| Crystal | Symmetry | System | Functional | Result |
|---|---|---|---|---|
| BaSbO<sub>2</sub>Cl | Cmcm, no. 63 | point defect Fe<sub>Sb</sub> | HSE06 | (+/0) donor level above the valence band 0.00 eV; donor ionization energy (+/0) 3.98 eV; acceptor ionization energy (0/−) 1.71 eV; (0/−) acceptor level below the conduction band 2.27 eV |
| (011)-oriented V<sub>2</sub>O<sub>3</sub> surface | Iba2, no. 45 | O termination above VO, O and 2 V, from the bulk band edges | HSE06 | ionization energy 5.05 eV |